Computed values

According to DFT (PBEsol), Mg2LaSbO6 in R-3 has a lowest ω_opt(Γ) (< 0 if imaginary) of 95.50 1/cm, a one-third of the trace of the high-frequency dielectric tensor of 3.835, a long-wavelength index of refraction (isotropic average) of 1.958 and a Δn (n_e − n_o) of 0.002.

According to DFT-LDA, MgZn2S3 in Cc has an electron effective mass of 0.20 m_e.